Compound; Space group; Case; Method; Remark; Result
SiH(CH3)3/Ir(111) with 3.1 acac nm⁻² preadsorbed; -; 1.61 nm² cell, acac: acetylacetonate; rev-vdW-DF2; "this method missed its lab check on clean surfaces; the layer has a lower arrangement that the search missed; the search may have missed a lower arrangement of the layer"; adsorption energy E_ads (negative = bound) -0.33 eV
Mn substituting on the Si site at the (211) twin interface in C11b-type MoSi2; -; solute coverage of one atom per 0.85 nm²; GGA-PBEsol; not checked against measurements; segregation energy at the most stable site, relative to a substitutional site in bulk MoSi2 (negative = favorable segregation) -1.41 eV
inelastic electron scattering off gas-phase WOCl4(tetrahydrofuran) yielding the ion pair WOCl3(tetrahydrofuran)⁺ + Cl⁻; -; thf: tetrahydrofuran; r²SCAN-D4//ωB97X-D3(BJ); not checked against measurements; Eth (thermochemical, 0 K) 6.40 eV
cubic cobalt monosilicide (CoSi); P213; suspended (100)-oriented film, 1.75 nm in thickness,, film of 32 atomic layers, two mixed Co/Si surfaces cut 0.87 Å above the underlying Co/Si layer, top surface covered with an ordered oxygen adlayer of 5.2 atoms nm⁻²; r2SCAN meta-GGA; magnetic here, unlike the bulk, perhaps spuriously; Fermi-level DOS normalized per conductor atom 0.254 states/(eV atom)
initially bare Al(100), then modified (added F: 3.1 per nm²); -; recoil ejection of AlF from the surface, kick along the outward normal to the group AlF as a whole with ligands that it shared with its neighbours, which has 7 Al-Al and 1 F-Al bonds to the surface and whose Al lies 3.82 Å below the highest atom, 1.27 nm² cell at 0 K, one trajectory after a recoil of 5.907 eV; r²SCAN molecular dynamics; -; "increase in potential energy at t = 10.33 fs 0.61 eV; increase in potential energy at t = 21.96 fs 1.49 eV; increase in potential energy at t = 37.23 fs 2.56 eV; increase in potential energy at t = 53.97 fs 3.08 eV; increase in potential energy at t = 76.66 fs 3.43 eV; increase in potential energy at t = 115.89 fs 3.90 eV"
the aqueous cleavage of the Si-O bond of Si(NH2)(OH)2-OSiH3 (a cluster model of silicon oxynitride) by OH⁻ with N(CH3)4⁺; -; 3 further explicit waters, etchant at 1 mol/L, its parts already together, associative path; PBE0-D3(BJ)/SMD//B3LYP-D4; this method missed its lab check; "reactant-complex free energy at 25 °C, referenced to the free reactants -18.7 kJ/mol; Gibbs energy of activation Δ‡G for TS1 measured from the isolated reactants (formation of the Si-O bond, 25 °C) 40.7 kJ/mol; G_rel of the 1st intermediate (adduct, T = 25 °C, referenced to separated reactants) 6.3 kJ/mol; G(TS2) − G(separated reactants) for H transfer at 25 °C 15.0 kJ/mol; ΔG(IM2) relative to isolated reactants (adduct, T = 25 °C) -2.7 kJ/mol; G(INT3, adduct) − G(separated reactants) at 25 °C -10.0 kJ/mol"
gallium(III) nitride (GaN); -; Mg_Ga-Si_Ga associate, minimum-energy configuration at every charge state; HSE06 hybrid DFT; not checked against measurements; "formation energy relative to the unstrained crystal at -1.5% hydrostatic volume strain, defect charge 0 -54 meV; formation energy relative to the unstrained crystal at +1.5% hydrostatic volume strain, defect charge 0 50 meV; strain-induced shift in formation energy under -2% in-plane biaxial strain on (001), charge state q = 0 -87 meV; strain-induced shift in formation energy under +2% in-plane biaxial strain on (001), charge state q = 0 54 meV; change in defect formation energy at -1% strain under uniaxial stress along [100] for charge state 0, most favorable orientation -19 meV; change in defect formation energy at +1% strain under uniaxial stress along [100] for charge state 0, most favorable orientation 0 meV"
trigonal Pd2Al3; P-3m1; suspended (0001)-oriented film, 2.06 nm in thickness,, 20-atomic-layer slab, Al-terminated on both sides, unrelaxed spacing of 1.02 Å to the subsurface Pd layer; PBEsol on rescaled r²SCAN geometries; this method missed its lab check on elements' work functions; electron work function 4.33 eV
bare GaAs (110) substrate; -; "C atom (bonded to H, 2 C and Co; one of 5 alike) of intact adsorbed CoCp(CO)2, coverage = 0.74/nm2"; r²SCAN on r²SCAN+rVV10 geometries; less sure, as electrons probably drifted into a level that the hole pulls down; "C Bader charge (core-hole state, incl. hole charge) -1.21 e; core-hole-induced increase in the adsorbate's Bader electron count (overestimates CT) 0.28"
bixbyite indium(III) oxide; Ia-3; Si_In-Ti_In associate, charge +2, C1 symmetry, local vibrational mode: the highest of 5 found about its light atoms, mainly a stretch of O-Si; RPBE at r²SCAN's lattice; its lab check passed, but had no case like this; harmonic vibrational frequency 772 cm⁻¹
amorphous indium zinc oxide with an atomic In:Zn ratio of 1:3; -; "In atom (bonded to 6 O; 3.78 Å from the defect) at an O vacancy (charge +2; the missing O was bonded to 1 In and 3 Zn; nearest metals Zn at 2.2 Å, Zn at 2.4 Å, Zn at 2.4 Å, In at 2.6 Å and Zn at 3.1 Å)"; r2SCAN meta-GGA; "such values missed their lab check, which had only other elements; a learned potential made the glass"; "¹¹⁵In nuclear quadrupole coupling constant (C_Q) 208 MHz; ηQ 0.43"
CH3CH2O adsorbed on Mo(110) with a precoverage of 1.7 C6H6 nm⁻²; -; A = 1.75 nm²; r²SCAN+rVV10//rev-vdW-DF2; "the same calculation in rev-vdW-DF2 missed its lab check on clean surfaces; the clean surface's cell may differ in width"; ΔΔE_ads vs. clean surface (positive = weaker binding) 0.13 eV
aqueous cleavage of the Si-Si bond of Si(OH)3-SiH2CH3 (a cluster model of carbon-doped silicon) by HF; -; associative attack at 1 molar etchant, with 3 more water molecules included explicitly; ωB97M-V/SMD//B3LYP-D4; this method missed its lab check; "free energy of activation ΔG_act (25 °C, max. rise from reactants or any prior minimum) 102.5 kJ/mol; common logarithm of the transition-state theory (TST) rate per bond per second in 1 molar etchant at 25 °C -5.2; log_10 of the per-bond second-order Eyring rate constant (M⁻¹ s⁻¹) at 25 °C in the dilute limit -5.2"
ligand-exchange pathway from IrCl3 + AlI3 to IrCl2I + AlClI2 in the gas phase; -; -; ωB97X-D3(BJ); -; "new Ir–I bond length in the first product 2.47 Å; BO_Mayer(Ir–I) of the new bond in product 1 1.21; q_Ir (Hirshfeld, product 1) 0.20 e"
Zr2Al2O7 (amorphous); -; reaction Al-O + HCl → Al-Cl + H-O of one molecule with one Al-O bond, local geometry of one site picked for a low-energy final state: 1.83 Å bond from the attacked Al (5 O ligands) to the leaving O (bound to 2 Al and 1 Zr, angles to the bond 111° and 127°); r²SCAN+rVV10; "this method missed its lab check on reaction energies; a learned potential made the glass; other bonds change too; the search is unsure in glasses with a metal; the molecule splits at another bond first; the attacked bond doesn't fully break"; "reaction free energy (25 °C, 1 bar of each gas) 0.50 eV; reaction free energy (400 °C, 1 bar of each gas) 1.12 eV; reaction free energy (900 °C, 1 bar of each gas) 1.92 eV"
H-free amorphous silicon oxycarbide with 9 at.% C (Si42C10O64 model); -; reaction Si-C + HCl → Si-Cl + H-C of one molecule with one Si-C bond, one representative site: d(Si–C) = 1.89 Å, attacked Si neighbors 3 O + 1 C, leaving C neighbors 4 Si, ∠Si–C–Si = 107°, 114°, 117° from this bond; transition-state theory on r²SCAN+rVV10; "not checked against measurements; the glass is a bond-switching model; rough, as the saddle's unstable mode wasn't resolved; no tunnelling or back reaction"; "log10 of the attempt frequency in s⁻¹ at 25 °C, including the zero-point energy factor 13.3; decadic logarithm of the rate coefficient in s⁻¹ for a molecule in the site neighbouring the bond at 400 °C -0.3; base-10 logarithm of the per-bond reaction rate in s⁻¹ under equilibrium with the gas phase (p = 1 bar, T = 400 °C) -15.7; log10 of the attempt frequency in s⁻¹ at 400 °C, including the zero-point energy factor 13.2; decadic logarithm of the rate coefficient in s⁻¹ for a molecule in the site neighbouring the bond at 900 °C 5.4; base-10 logarithm of the per-bond reaction rate in s⁻¹ under equilibrium with the gas phase (p = 1 bar, T = 900 °C) -6.8"
magnesia (MgO); -; Li_Mg-N_O associate, charge +3, spin 1/2, about Cs symmetry, nucleus: Mg with 6 O at 1.97 to 2.15 Å and 1 N at 2.46 Å, 2.46 Å from the atom with the most spin; PBEsol on HSE06 geometries; -; "e²qQ/h for ²⁵Mg 2.68 MHz; N↑ − N↓ in the atom's Voronoi cell 0.005 electrons"
OH on S's site in free-standing monolayer PdS2 (pentagonal); -; -; rev-vdW-DF2; -; most stable charge state for EF at midgap 0.00 e
cubic zirconium mononitride (ZrN); Fm-3m; S randomly substituted for N, N-site fraction 24%, overall site fraction 12.0/100; r²SCAN on PBEsol geometries; -; "approx. Zr share of PDOS(EF) 85 %; approx. N share of PDOS(EF) 12 %; approx. S share of PDOS(EF) 3 %"
amorphous indium gallium oxide with an atomic In:Ga ratio of 1:2; -; "O atom (neighbours Ga at 1.84 Å (which has 4 O), Ga at 1.89 Å (4 O), In at 2.35 Å (6 O), In at 2.54 Å (3 O); 3.66 Å from the defect) at an O vacancy holding one H (charge -1; as H on metal; the missing O was bonded to 1 In and 3 Ga; nearest metals Ga at 1.7 Å, Ga at 1.9 Å, Ga at 2.2 Å, In at 2.5 Å and Ga at 3.4 Å)"; r2SCAN meta-GGA; "such values missed their lab check; a learned potential made the glass; it may ionize in a larger cell; metals trap two of the electrons, and in HSE06 such forms are almost never as stable as charge +1"; "¹⁷O quadrupolar coupling constant C_Q -4.61 MHz; ηQ 0.47"
amorphous Si3N4 surface bearing 4.3 F nm⁻² and 4.3 NH nm⁻²; -; "C atom (bonded to H and 2 C; one of 5 alike) of intact adsorbed aniline, coverage = 0.86/nm2"; r²SCAN on r²SCAN+rVV10 geometries; "one small patch, and a learned potential made the glass; the surface is metastable, as it has a lower form"; "Bader charge on C in the ground state 0.08 e; C Bader charge (core-hole state, incl. hole charge) -1.23 e; core-hole-induced increase in the adsorbate's Bader electron count (overestimates CT) 0.11; peak-to-peak variation of the initial-state carbon 1s shift among like atoms 0.26 eV"
sixfold-coordinated site on the α-AlF3 (01-12) surface; -; reaction Al* + 3 F* + 2 H2O(g) → Al vacancy + AlF(OH)2(g) + 2 HF(g) at a top Al atom (originally bonded to 6 F), cell area 1.92 nm²; ωB97M-V//r²SCAN+rVV10; r2SCAN+rVV10 missed its lab check on which materials etch; total reaction energy per atom removed 6.43 eV
monolayer WSe2; -; one impact of a neutral 25 eV H atom, normal incidence (polar angle 0°), impact parameter 0.1 Å to the highest W atom and 1.84 Å and 1.87 Å to two top-layer Se atoms, slab temperature 0 K, depths below the host's topmost atom, negative above; r²SCAN molecular dynamics; one trajectory, not a mean; "instantaneous depth of the bombarding particle 5.4 fs into the trajectory 0.85 Å; instantaneous depth of the bombarding particle 6.5 fs into the trajectory 0.47 Å; instantaneous depth of the bombarding particle 7.4 fs into the trajectory -0.14 Å; instantaneous depth of the bombarding particle 8.3 fs into the trajectory -0.75 Å; instantaneous depth of the bombarding particle 10.2 fs into the trajectory -1.96 Å; instantaneous depth of the bombarding particle 11.1 fs into the trajectory -2.57 Å"
La2O3(0001) (hexagonal, hydroxylated, 10.0 OH/nm²); -; "surface O atom (bonded to H and 3 La; donating an H bond to O; 0.1 Å below the adsorbate-free surface's top heavy atom) beside the adsorbed product of the step O-H* + O-Hf(C5H5)(NMe2)2* → (O)2Hf(C5H5)(NMe2)* + HNMe2 (earlier: HfCp(NMe2)3 binds at O-H and loses NMe2 as HNMe2), coverage = 0.83/nm2"; r²SCAN ΔSCF on r²SCAN+rVV10 geometries; "its lab check passed, but had no case like this; one of several forms of this termination; the surface is metastable, as it has a lower form; the substrate's O line converged slowly; the product may have lower forms"; ΔBE_initial(O 1s) vs. substrate peak 0.63 eV
Zn replacing Hf near the interface of an amorphous HfO2 layer on amorphous InGaZnO4; -; z = 1.3 Å into a-HfO2 (z = 0 at interface 2), bonding neighbors: 6 O; HSE06 hybrid DFT; "one site in one model; this method missed its lab check"; isotropic HFCC (17O) of the atom with the largest spin population, charge state -1 -45.0 MHz
anatase titania; -; Fe_Ti, spin state with total moment 4 μB for defect charge +2 and 3 μB for defect charge +1; r2SCAN meta-GGA; "the same atoms are lower as another defect; the spin is unsure; from an extrapolated curve; such barriers missed their lab check, and real ones can be far lower"; Marcus-theory energy barrier to electron capture, initial charge +2 0.90 eV
amorphous Ga-Zn oxide (Ga:Zn = 5:1); -; "Zn atom (bonded to 4 O; 3.02 Å from the defect) at interstitial H (charge -1; as H on metal; nearest metals Ga at 1.6 Å, Ga at 2.3 Å, Ga at 2.8 Å, Ga at 2.9 Å and Zn at 3.0 Å)"; r2SCAN meta-GGA; "not checked against measurements; a learned potential made the glass; usually not the lowest form at this charge; without the cell's charged background, about 0.2 eV higher per unit of positive charge; with the core hole its sign may differ"; "ΔEB(Zn 1s, initial state) with respect to the pristine-film Zn average 0.18 eV; initial-state zinc 1s core-electron binding energy minus that of the same atom without the defect -0.16 eV"
one O atom on free-standing monolayer h-BN with a four-atom hole (one N and its three neighbours) whose 6 rim atoms are replaced by O; -; -; rev-vdW-DF2 on r²SCAN+rVV10 geometries; barely checked against measurements; "E_ads at the preferred site (vs. isolated atom, > 0 if bound) 2.34 eV; formation energy at the deepest site with ½ O2 as reference 0.73 eV; ΔE_trap at the deepest site (relative to a pristine-sheet adatom, negative if trapped) -0.40 eV"
aluminum nitride (AlN); -; Mg_Al-V_Al associate, M_tot = 2 μ_B at q = +2, M_tot = 1 μ_B at q = +1, metastable state at q = +1; HISS; "the same atoms are lower as another defect; one charge is never the lowest (negative U); this method missed its lab check"; "double donor level (2+/1+) above Ev 1.36 eV; double donor level (2+/1+) below Ec 5.26 eV"
amorphous InGaZnO_x (In/Ga/Zn molar ratio 2/3/1); -; O atom (bonded to 2 In, 1 Ga and 1 Zn at 1.96 to 2.24 Å), non-defective cell, melt-quench realization 4; r2SCAN meta-GGA; "such values missed their lab check; a learned potential made the glass"; "¹⁷O quadrupolar coupling constant C_Q 3.08 MHz; ηQ 0.75"
YAG (yttrium aluminum garnet); Ia-3d; Br_O; DD-RSH-CAM; "a lower state may be missing; the host's gap may be too wide; this method missed its lab check"; "double donor level (2+/1+) above Ev 2.35 eV; double donor level (2+/1+) below Ec 5.73 eV"
β-Ga2O3 (C2/m) with substitutional Pb_Ga at a concentration of 1.6×10²¹ cm⁻³ (4.17% of Ga sites); -; periodically repeated neutral dopants, site with 6 O neighbors and point symmetry m, r2SCAN lattice constants of the pristine host, no SOC; HSE06 on r²SCAN geometries; "not checked against measurements; another form is close in energy, and other methods may prefer it"; "M_tot per dopant 1 μ_B; on-site magnetic moment of lead 0.38 μ_B; magnetic moment on the nearest neighbors of Pb 0.59 μ_B"